Formula & System & Functional & Remark & Result \\
\hline
surface obtained by adding 5.1 HBr units per nm² to clean Si(100) with p(2×2) dimer buckling & recoil ejection of SiH2 from the surface, surface-normal impulse toward the vacuum on all of SiH2, linked to the slab by 2 Si–Si bonds, its Si located 2.05 Å below the uppermost atom, 1.18 nm² cell at 0 K & r2SCAN+rVV10 on r2SCAN geometries & the same calculation in r2SCAN missed its lab check on differences between elements' cohesive energies & rigid separation energy of neutral SiH2 from the surface (no atoms relaxed) 5.39 eV \\
hydroxylated monoclinic HfO2(-111), with 2.3 terminal OH and 2.3 bridging OH per nm², then modified (OH replaced by Cl: 3.1 per nm²) & recoil ejection of Hf from the surface, kick along the outward normal to the Hf atom, which has 5 Hf-O and 2 Hf-Cl bonds to the surface and lies 1.83 Å below the highest atom, 1.31 nm² cell at 0 K & PBEsol on r2SCAN geometries & not checked against measurements & unrelaxed removal energy of neutral Hf (all atoms fixed) 24.43 eV \\